With DFT (LDA), we obtain for Y4P2S3 (P-6m2) a computed energy gap of 0.00 eV.